reaction PH(NH2)(g) + e⁻ → P(NH2)(g) + H⁻(g) / CCSD(T)//ωB97X-D3(BJ) (remark: not checked against measurements; a structure keeps a stray imaginary mode; a ground state's spin is unsure) / thermochemical threshold at 0 K 2.49 eV
reaction Ru(C6H6)(chd)* + O* → Ru(chd)* + cyclo[CH(O)CHCHCHCHCH]* on Ru(0001), chd: 1,3-cyclohexadiene / RPBE//rev-vdW-DF2 (remark: the path may rise further; only an estimate, as no saddle converged) / barrier height from the separately adsorbed reactants 1.23 eV
amorphous HfO2 with 6.7 OH per nm², reaction C5H13O3Si* + H* → C5H14O3Si at a full inhibitor layer of trimethoxy(propyl)silane (bound by Si(nPr)(OMe)3 + H* → SiC5H13O2* + CH4O; 2.5 per nm²), 1.19 nm² cell / ωB97M-V//r2SCAN+rVV10 (remark: r2SCAN+rVV10 missed its lab check on layers' densities and losses; one patch of a glass that a learned potential made) / reaction energy excluding product desorption 1.21 eV / energy change of reaction, with the gaseous product released from the surface 2.36 eV / reaction energy for desorption of the gaseous product 1.15 eV
near-interfacial V_O defect containing 2 added H atoms, a-Al2O3 on a-InGa3Zn2O8, 4.9 Å into the a-InGa3Zn2O8 from interface 1 / HSE06 (remark: one site in one model; the passivant doesn't stay bonded at the defect) / net spin magnetic moment in charge state +4 0.00 μB
amorphous indium gallium zinc oxide (In:Ga:Zn = 1:4:1 in atomic ratio) with interstitial oxygen, incorporated as peroxide when the defect charge is 0, one O forming bonds of 2.19 and 2.19 Å to In, the other of 1.87 Å to Ga and 2.27 Å to In, Fermi level at the CB minimum, chemical potential set by ½O2 / HISS (remark: a learned potential made the glass; not checked against measurements, and a related check on crystals missed; one site in one model) / energy of formation for charge state 0 0.27 eV
bare (001) surface of the monoclinic polymorph of WO3, ordered monolayer of the phosphonic acid C12H27O3P (R-PO(OH)2 → RPO3H* + H*, R = dodecyl, H* on a surface anion), areal density 3.69 nm⁻², 2-molecule supercell / r2SCAN+rVV10 on rev-vdW-DF2 geometries (remark: this kind of calculation missed its lab check; such changes were mostly too negative; protons moved, so the layer isn't quite the equation's product) / work function shift ΔΦ on coating (vacuum-level step, excluding band bending) -2.05 eV
amorphous indium gallium zinc oxide with an atomic ratio of In:Ga:Zn = 2:2:1, O atom (of a hydroxyl; neighbours Zn at 2.01 Å (which has 4 O), In at 2.25 Å (5 O), In at 2.27 Å (6 O); H at 0.989 Å; 0.99 Å from the defect) at interstitial H (charge -1; as a hydroxyl; nearest metals Zn at 2.6 Å, In at 2.7 Å, In at 2.8 Å, In at 3.0 Å and Ga at 3.2 Å) / HSE06 on r2SCAN geometries (remark: such values missed their lab check; a learned potential made the glass; metals trap two of the electrons, and in HSE06 such forms are almost never as stable as charge +1; includes a lasting rearrangement of the glass) / ¹⁷O quadrupole coupling C_Q (eQV_zz/h) -4.79 MHz / ηQ 0.41
LaF3(0001), reaction La* + 3 F* + HBr(g) → La vacancy + LaF2Br(g) + HF(g) at a top La atom (originally bonded to 9 F), A = 1.33 nm² per surface cell / RPBE//r2SCAN+rVV10 (remark: r2SCAN+rVV10 missed its lab check on which materials etch) / energy of the overall reaction per atom removed 3.04 eV
ordered Hf0.5Zr0.5O2 (Pc, monoclinic), missing O atom next to a F-for-O substitution, polar orthorhombic phase, Hf and Zr in alternate (001) planes, charge +1, on the O site with 2 Hf at 2.12 to 2.24 Å and 2 Zr at 2.15 to 2.26 Å and the O site with 2 Hf at 2.04 to 2.13 Å and 1 Zr at 2.17 Å, atom: F with 2 Hf at 2.15 to 2.28 Å, 1 Zr at 2.31 Å and 5 O at 2.49 to 2.71 Å, part of the defect / PBEsol ΔSCF on r2SCAN geometries (remark: such values missed their lab check, which had only other elements) / F 1s core-level binding energy shift relative to substitutional F on the O site in charge state +1 -0.06 eV
gaseous HfF2(OH)⁻, singlet, anion of: difluoro(hydroxo)hafnium / ωB97X-D3(BJ) / r(Hf-F) (center to ligand) 1.954 Å / Hf-O internuclear distance 1.985 Å / F-Hf-F bond angle 119 deg / F–Hf–O valence angle 120 deg
wurtzite CoO(0001) with 5.7 bridging OH per nm² (a model of cobalt's native oxide), MoO2Cl2 adsorbed on a full inhibitor layer of acetic acid (bound by AcOH + OH* → C2H3O2* + H2O; 5.7 per nm²), 1.40 nm² cell, gas at 10 Pa / transition-state theory on optB88-vdW//r2SCAN+rVV10 (remark: not checked against measurements; its electronic state is in doubt; this method nearly closes the oxide's gap; with estimated vibrations) / lg θeq for molecular adsorption at 400 °C, with no reactions considered -9.8
bare W(110) versus amorphous Si3N4 with 4.3 NH2 and 4.3 NH per nm², initial uptake of MoOF4 after the inhibitor acetic acid (100 Pa; a full layer wherever it stays), precursor at 10 Pa / transition-state theory on rev-vdW-DF2//r2SCAN+rVV10 (no better than guessing on published processes) (remark: this method missed its lab check on sticking probabilities; first steps on ideal surfaces, not a film's selectivity; one patch of a glass that a learned potential made; the slab has a lower form; this approach missed its lab check on selectivity; uptake on Si3N4 is rough; uptake on W(110) is rough) / base-10 logarithm of the uptake rate on W(110) relative to Si3N4 at 250 °C -11.6 / base-10 logarithm of the uptake rate on W(110) relative to Si3N4 at 400 °C -10.2
Al(acac)I adsorbed on Al/Ir-terminated IrAl(110), acac: acetylacetonate / rev-vdW-DF2 / total net Bader charge summed over the adsorbate atoms -0.20 e / ΔΦ_ads at an area of 1.02 nm² per adsorbate -0.61 eV / highest harmonic vibrational frequency of the adsorbate 3042 cm^-1
single Ir adatom at a B-type step on Ir(111) with Zn in every other edge site / r2SCAN+rVV10 (remark: this method missed its lab check on barriers; the adatom is metastable, as it's lower once it enters or rearranges the surface; the program warned about an electronic state; the added element's arrangement is assumed) / Eex for descent of the step (from the upper edge) 0.273 eV / ΔEES for the exchange mechanism, ETS(descent) − ETS(terrace) -0.334 eV
N substituting for the Si atom at a dangling-bond site (three Si back bonds) near the HfO2/Si(001) interface, in the silicon, 0.6 Å away from interface 1 with HfO2, top (001) face / TASK (remark: one site in one model; shallow levels aren't counted) / charge state of lowest formation energy over the whole Si band gap 0.00 e
Pd2Si (P-62m, hexagonal), free-standing 0.9 nm thick (0001) film, 5 layers of atoms, each face ending in palladium and silicon, cut 1.75 Å above the Pd/Si layer beneath / PBEsol on rescaled r2SCAN geometries (remark: not checked against measurements) / energy per atom relative to the bulk crystal at 0 K (excess atoms referenced to diamond-structure Si) 0.306 eV per atom / E_excess/A_nominal at 0 K (surplus atoms vs. diamond Si) 1.57 J/m²
an isolated pair of neutral Sr and Ir atoms, lowest electronic state found, relative to the separate atoms / scalar-relativistic Hartree-Fock (remark: not checked against measurements) / interaction potential at an internuclear distance of 0.8 Å 628.5 eV / interaction potential at an internuclear distance of 0.9 Å 383.0 eV / interaction potential at an internuclear distance of 1 Å 235.4 eV
gaseous W(CO)4(PH3)⁻, doublet, anion of: tetracarbonyl(phosphine)tungsten / ωB97X-D3(BJ) / min. W-C distance (centre to ligand) 1.941 Å / center-to-ligand d_max(W–C) 2.028 Å / W-P internuclear distance 2.423 Å / narrowest C–W–C angle 90 deg / largest C–W–C bond angle 160 deg / C-W-P bond angle (min.) 88 deg
hydrogenated amorphous silicon carbonitride (SiCN:H) with 39% H (modelled as Si36N22C28H54), one Ar atom / rev-vdW-DF2 on r2SCAN+rVV10 geometries (remark: not checked against measurements; the glass is a bond-switching model; in some cells the top is approximate, as no saddle converged) / energy barrier for permeation from the gas phase to the highest saddle point on the most favourable path through the glass, median across 5 simulation cells 0.70 eV / median percolation barrier for diffusion through 5 glass cells, each measured from its deepest site 0.83 eV
an N vacancy near the interface of SiO2 on Si3N4, 3.1 Å into the amorphous Si3N4 from interface 1, at a site bonded to 3 Si / TASK (remark: one site in one model; one charge is only metastable; the glass itself may hold the carrier; the same calculation in HSE06 missed its lab check) / Fermi level above the amorphous Si3N4 VBM at which charge states +3 and +1 have equal formation energy -0.20 eV / Fermi level above the amorphous Si3N4 VBM at which charge states +2 and +1 have equal formation energy -0.45 eV
Nb2N (P-31m), dissolved Ag, rich limits set by the pure elements or spontaneous vacancies, ignoring other compounds / RPBE on r2SCAN geometries (remark: the same calculation in r2SCAN missed its lab check) / equilibrium activation energy Q for diffusion via Nb vacancies in the Nb-rich limit, measured from its lowest-energy site 5.53 eV / activation energy for Nb-vacancy-mediated diffusion at equilibrium under N-rich conditions, referenced to the most stable site 4.31 eV
3C-SiC (F-43m), Fe on C's site, charge +1, 1 unpaired electron, Fe relaxed off the site, like an interstitial beside a vacancy / r2SCAN + T-matrix (remark: not checked against measurements; the defect's scattering is probably a little low; a weak resonance can come from the cell's size; leaves out scattering by the defect's spin or reorientation) / frequency of resonant phonon scattering 3.7 THz
monoclinic (P21/c) Hf0.5Zr0.5O2 with Ga on 6.25% of the cation sites and F on 3.12% of the anion sites, stress-free, one quasi-random Hf15Zr15Ga2O62F2 cell / r2SCAN+rVV10 / mass density ρ 7.817 g/cc / effective frequency of the polar phonons 346 cm^-1
a regular As-As bond near the interface of Al2O3 on As-terminated In0.5Ga0.5As(001), 1.2 Å into the In0.5Ga0.5As from interface 2, the lower As-terminated (001) face of In0.5Ga0.5As against Al2O3, total charge 0, reaction: As-As + H2O → As-OH + H-As / HISS (remark: one path at one site in one model; an end point may not be fully relaxed; the end is hardly a minimum; the path dips below its start; not checked against measurements) / reaction energy 0.67 eV
Pd at the Σ5 (310)[001] symmetric tilt grain boundary in fcc Cu, one solute atom per 0.81 nm² / RPBE (remark: only its sign in r2SCAN was checked against measurements) / solute-induced change in the work of separation per solute atom in the Rice-Wang model, solute staying where cleavage leaves it (negative = embrittling) 0.32 eV
aqueous cleavage of the Hf-O bond of Hf(OH)3-OZr(OH)3 (a cluster model of doped or mixed HfO2) by H3PO4, 3 additional explicit water molecules, 1 M etchant, pathway in which the metal first binds the incoming group / PBE0-D3(BJ)/SMD//B3LYP-D4 (remark: this method missed its lab check; includes the metal's uptake of water; the metal may hold too few waters; forms with a further bridge, which can be much lower, were left out) / free energy of the pre-reaction complex with respect to the isolated reactants at 25 °C -59.8 kJ/mol / free energy of the Hf–O bond-forming transition state TS1 relative to the isolated reactants at 25 °C -52.2 kJ/mol / Gibbs free energy of the first intermediate (bond intact, new non-water ligand on the metal) relative to the separated reactants at 25 °C -107.9 kJ/mol / Gibbs energy ΔG of transition state 2 (transfer of hydrogen) relative to the infinitely separated reactants at 25 °C -84.7 kJ/mol / ΔG(IM2) relative to isolated reactants (bond unbroken, new metal-bound group other than H₂O, T = 25 °C) -110.7 kJ/mol / free-energy change at 25 °C on going from the isolated reactants to the third transition state (formation of the Hf-O bond) -96.5 kJ/mol
Ru(0001) surface covered by disordered RuO2 with 3.8 OH/nm² (Ru native-oxide model), MoCl5 adsorbed on a full inhibitor layer of (dimethylamino)trimethylsilane (bound by SiMe3(NMe2) + H* → SiC3H9* + C2H7N; 2.5 per nm²), less one molecule per cell,, slab cell with a surface area of 1.57 nm² / transition-state theory on optB88-vdW//r2SCAN+rVV10 (remark: not checked against measurements; its electronic state is in doubt; one patch of a glass that a learned potential made; with estimated vibrations) / molecular desorption activation energy from the local Arrhenius slope at 400 °C 1.70 eV / log10[k_des,mol (s⁻¹)] at 250 °C 2.6 / log10[k_des,mol (s⁻¹)] at 400 °C 6.3 / log10[k_des,mol (s⁻¹)] at 550 °C 8.6
monoclinic (P21/c) ZrO2 with S on 6.25% of the anion sites, fully relaxed Zr32O60S4 supercell / LDA (remark: not checked against measurements) / minimum pseudocubic lattice parameter 5.133 Å / median of the three pseudocubic lattice parameters 5.176 Å / length of the longest pseudocubic cell edge 5.270 Å
gas-phase reaction CoCp(CO)2 + Si(OH)4 → Co(OSi(OH)3)(CO)2 + CpH, second reactant: a molecular model of a silanol, in a model with no Si-H; surface modeled: silica / PBE0-D3(BJ)//ωB97X-D3(BJ) (remark: not checked against measurements; the saddle lies below the separated products) / ΔH‡(298 K) relative to separated reactants on the triplet surface 80.7 kJ/mol
bare rutile TiO2(110), reaction Ti(tfac)* + Htfac(g) → Ti(tfac)2* + H* (on O) (tfac = trifluoroacetylacetonate) at a top Ti atom (originally bonded to 5 O), 1.15 nm² cell / r2SCAN+rVV10 (remark: not checked against measurements; a state may be metastable; sensitive to the slab's thickness) / reaction energy of the ligand uptake step -0.63 eV
clean W(110) single-crystal surface, ordered monolayer of the thiol C12H10S (R-SH → RS* + ½ H2, R = biphenyl-4-yl), areal density 3.54 nm⁻², 1-molecule supercell / rev-vdW-DF2 / average number of bonds formed with the substrate 3 per molecule / bond length ⟨r(S_mol–W_surf)⟩ 2.50 Å
electron-induced heterolytic cleavage AsHBr2 → AsHBr⁺ + Br⁻ in the gas phase / CCSD(T)//ωB97X-D3(BJ) (remark: not checked against measurements) / thermochemical threshold at 0 K 7.98 eV